First-principles data

When Na4Fe2ZnCdAs4 in I-42m is calculated with PBEsol (remark: not the ground state), the volumetric mass density is 4.784 g/cc, the average nearest-neighbour interatomic distance is 2.678 Å, the unit cell dimension a is 5.743 Å, the lattice parameter c is 14.34 Å, the mean nearest-neighbour (NN) distance of zinc for a coordination number of 8 is 2.673 Å and the mean nearest-neighbour (NN) distance of cadmium for a coordination number of 8 is 2.757 Å.

We ran PBE on NbV in Pm-3m and found that its volumetric mass density is 7.541 g/cc, its average nearest-neighbour interatomic distance is 2.740 Å, its mean nearest-neighbour (NN) distance of vanadium for a coordination number of 8 is 2.740 Å and its mean nearest-neighbour (NN) distance of niobium for a coordination number of 8 is 2.740 Å.